{"formula": "amorphous phase of InGaZnO₄ (270 K/ps quench)", "case": "Ga atom (bonded to 4 O; 3.45 Å from the defect) at an O vacancy (charge 0; the missing O was bonded to 1 In, 1 Ga and 2 Zn; nearest metals In at 1.6 Å, Zn at 1.8 Å, Ga at 2.3 Å, Zn at 2.8 Å and Ga at 3.4 Å)", "xc": "HSE06 on r2SCAN geometries", "remark": "such values missed their lab check; a learned potential made the glass", "NQCC C_Q for Ga-71 [MHz]": 14.2}
{"formula": "Ga₂O₃ (amorphous)", "case": "Ga atom (neighbours O at 1.85, 1.85 and 1.92 Å; H at 1.54 Å; nearest metal Ga at 2.97 Å; 1.54 Å from the defect) at interstitial H (charge -1; as H on metal; nearest metals Ga at 1.5 Å, Ga at 2.7 Å, Ga at 2.9 Å, Ga at 3.1 Å and Ga at 3.4 Å)", "xc": "r2SCAN", "remark": "such values missed their lab check; a learned potential made the glass; usually not the lowest form at this charge", "NQCC C_Q for Ga-71 [MHz]": -30.0, "asymmetry parameter of the nuclear quadrupole interaction": 0.65}